Task: estimate the SevenNet-l3i5 (machine-learned potential) result for the Pb2HgO2Cl2(010) surface in No. 12 (thickness t = 9.7 Å).
Answer: surface energy 0.25 J/m2

Task: estimate the HSE06 hybrid DFT result for the neutral Te vacancy (site 3 of 4) in Cd2HgSeTe2 in No. 156 (36-site supercell).
Answer: calculated widest gap near the Fermi level 0.939 eV and calculated gap between filled and empty levels 0.939 eV

Task: estimate the r²SCAN+D3(BJ) result for N substituting for S in MoSTe in P63mc (1 in 8) (remark: doubtful: the moment doesn't fit the electron count, so bands are partly filled on this k-mesh).
Answer: calculated gap between filled and empty levels 0.000 eV

Task: estimate the PET-MAD-S 1.6 (machine-learned potential) result for TiRhPtAu in No. 119.
Answer: volume 15.3 Å³/atom

Task: estimate the DFT (PBEsol) result for the Fe2PtNi(100) surface in No. 119 (thickness t = 7.3 Å).
Answer: work function 4.75 eV

Q: What does r2SCAN meta-GGA give for a neutral Pt antisite on the Cr site in Cr2FePt9 in No. 123 (48-site supercell)?
A: The density of states within about 0.4 eV of the Fermi level is 0.954 states/eV per atom, the spin polarisation near the Fermi level is 29.01 %, the net spin moment of the cell is 41.43 μB and the largest spin moment on one atom is 3.611 μB.

Task: estimate the SG4 result for a (110)-cut slab of Ta2AuAl (thickness ≈ 8 Å, Sn substituted for the outermost Al).
Answer: work function 4.35 eV

Task: estimate the PET-OMAD-S+D3(BJ) (machine-learned potential) result for ordered In0.2Al0.8P in No. 8.
Answer: bulk modulus 84 GPa

Q: What does r2SCAN meta-GGA give for the (10-10) surface of Cs5CuSb2 in R-3m (9.2 Å film)?
A: The mean distance to the nearest neighbour is 3.275 Å, the distance between the film's outermost nuclei is 11.63 Å and the shortest distance between two atoms is 2.495 Å.

Q: What does DFT (PBEsol) give for Fe9Al8In4 in No. 1?
A: The density of states within about 0.4 eV of the Fermi level is 0.621 states/eV per atom, the spin polarisation near the Fermi level is -36.49 %, the largest spin moment on one atom is 2.111 μB and the energy of mixing from Fe3Al4 and Fe3In4 in the C2/m structure is 34.12 meV/atom.

Task: estimate the optB88-vdW result for the neutral Sc vacancy (next to 2 Ge, 3 Se and 1 Te) in Sc4GeTeSe2 in No. 10 (32-site supercell).
Answer: density of states within about 0.4 eV of the Fermi level 0.392 states/eV per atom

Q: What does HSEsol give for ordered AgZnIn0.5Ga0.5S3 in No. 1?
A: The median energy of the optical transitions is 6.807 eV.